DFT results

Compound  Symmetry  System  Method  Remark  Result  experiment
Ir4Co3Ni3  Pmmn  2 + 2 superlattice  DFT-PBEsol  -  volume 11.9 Å³ per atom  -
MgAlY$_{6}$C$_{2}$  P4/mmm, No. 123  2/2 SL  r²SCAN+D3(BJ)-ATM  -  energy of formation -0.46 eV per atom  -
YLuBiO$_{2}$  Cmmm, No. 65  1/1 SL  DFT-PBEsol  -  density of states within about 0.4 eV of the Fermi level 0.115 states/eV per atom  -
Cs$_{2}$MnCdBr$_{6}$  P-6m2, No. 187  2/2 SL  DFT (r2SCAN)  not the ground state  largest spin moment on one atom 4.604 μB  -
Ag$_{2}$InGaO$_{4}$  P2/m, No. 10  1/1 SL  SevenNet-l3i5 (machine-learned potential)  -  shear modulus (Hill average) 33.02 GPa; Young's modulus (Hill average) 90.59 GPa; Poisson's ratio (Hill average) 0.372; longitudinal speed of sound in a polycrystal 4.846 km/s; transverse speed of sound in a polycrystal 2.188 km/s; elastic Debye temperature 305.0 K  -
CoFe$_{3}$PdNi  Pm, No. 6  -  hybrid DFT (HSE06)  -  density of states within about 0.4 eV of the Fermi level 0.407 states/eV per atom; spin polarisation near the Fermi level -55.06 %; largest spin moment on one atom 3.277 μB  -
Ba2HFI2  P-4m2  1 + 1 superlattice  GLLB-SC  -  mean electron mass 0.49 electron masses  -
HfTiAg$_{2}$  P4mm, No. 99  1/1 SL  r²SCAN-L  doubtful: the average over energy may be far from the value at the Fermi level itself, and can even change the other way  density of states within about 0.4 eV of the Fermi level 0.520 states/eV per atom  -
VCr$_{2}$  I4/mmm, No. 139  -  TM  doubtful: it includes the strain energy of another functional's geometry  energy of formation -0.06 eV per atom  -
In3GaTeSeS2  Pm  1 + 1 superlattice  MN12-SX  -  calculated band gap 1.40 eV  -
SiP  -  2D sheet, bilayer, 0° twist, P atop Si  HSEsol  -  electron affinity 4.44 eV  -
InSn  P4/nmm, No. 129  4/4 SL  DFT (LDA)  -  calculated band gap 0.00 eV  InSn (phase not stated): band gap 0 eV (a metal, no gap)
TiNb  P-3m1, No. 164  4/4 SL  DFT-PBEsol  -  volume 17.3 Å³ per atom  -
ζ′-Au$_{5}$Sn  -  -  OFR2  -  density of states within about 0.4 eV of the Fermi level 0.290 states/eV per atom  -
TaCo2Al  Fm-3m  -  DFT (r2SCAN)  -  calculated band gap 0.00 eV  -
Rb2ZrI6  Fm-3m  -  PET-OMat-S (machine-learned potential)  -  energy of formation -1.35 eV per atom  -